aqueous-phase H<sub>3</sub>PO<sub>4</sub> attack that cleaves the Hf–O bond of the Hf-silicate model cluster HfF<sub>3</sub>-OSi(OH)<sub>3</sub>, 3 additional explicit water molecules, 1 M etchant, pathway in which the metal first binds the incoming group by ωB97M-V/SMD//B3LYP-D4 (remark: this method missed its lab check; the metal has fewer neighbors than in many solids, so may react far more easily than its film; the metal may hold too few waters; ωB97M-V's barriers on metals are below measured ones; forms with a further bridge, which can be much lower, were left out) → free energy of activation ΔG<sub>act</sub> (25 °C, max. rise from reactants or any prior minimum) 35.8 kJ/mol, base-10 logarithm of the per-bond Eyring rate in s⁻¹ at 25 °C and an etchant concentration of 1 mol L⁻¹ 6.5
a single Ir adatom on Al(111), including any reaction with the surface by RPBE (remark: the same calculation in r2SCAN+rVV10 missed its lab check; it reacts with the surface, and a lower structure may well be missing) → single-atom adsorption strength relative to the gas-phase atom (higher = more strongly bound) 7.74 eV
Br in place of one Si atom in the top plane of the Si-terminated C49-TiSi2(021) surface, axes a < c < b, Br relaxes off the site by BEEF-vdW on rescaled rev-vdW-DF2 geometries (remark: the same calculation in rev-vdW-DF2 missed its lab check on pure metals; the real surface would probably be partly covered by its own adatoms) → substitution energy of Br for Si (Br referenced to gas-phase HBr minus ½ H<sub>2</sub>, Si to solid Si) -1.56 eV, segregation energy relative to the equivalent site 5.4 Å below the surface (negative if this site is favored) -4.77 eV
subsurface interstitial N under the stepped Rh(211) surface, the most weakly bound atom of an adsorbed layer of 9.9 N atoms/nm² (7 per cell), with the others left on the surface, most stable site 2.15 to 4.3 Å deep by RPBE on rescaled rev-vdW-DF2 geometries (remark: the same calculation in rev-vdW-DF2 missed its lab check on pure metals; metastable, as a structure with another adatom moved lies lower; reference state: metastable, as a structure with two adatoms bonded lies lower) → energy referenced to nitrogen adsorbed on the surface 0.45 eV
Si–O bond cleavage in Si(OH)<sub>3</sub>-OSi(OH)F<sub>2</sub> (a cluster model of SiO<sub>2</sub>) by HF<sub>2</sub>⁻ in aqueous solution, with 3 extra explicit water molecules and 1 M etchant, via an associative route by PBE0-D3(BJ)/SMD//B3LYP-D4 (remark: this method missed its lab check; the change with temperature is unreliable) → base-10 logarithm of the per-bond Eyring rate in s⁻¹ at 80 °C and an etchant concentration of 1 mol L⁻¹ 6.2
Pd monomer at an A step (square microfacet) on Hf(0001) by PBEsol (remark: the same calculation in r2SCAN+rVV10 missed its lab check on metal adatoms) → atomic adsorption energy at the ascending step edge, relative to the free atom (negative if bound) -6.032 eV
Ga1 N1 (space group F-43m), (110) cleavage, separated between two adjacent mixed Ga–N layers, originally 1.59 Å apart by r2SCAN → cohesive stress at a rigid separation of 0.15 Å 23.0 GPa, cohesive stress at a rigid separation of 0.3 Å 34.6 GPa, cohesive stress at a rigid separation of 0.45 Å 38.5 GPa, cohesive stress at a rigid separation of 0.52 Å 38.8 GPa, cohesive stress at a rigid separation of 0.6 Å 38.3 GPa, cohesive stress at a rigid separation of 0.8 Å 34.2 GPa
gas-phase dissociative ionization e⁻ + TeCl(NEt2) → TeCl⁺ + NEt2 + 2 e⁻ by B2GP-PLYP-D3(BJ)//ωB97X-D3(BJ) (remark: not checked against measurements) → minimum energy thermochemically required for the reaction at 0 K 10.83 eV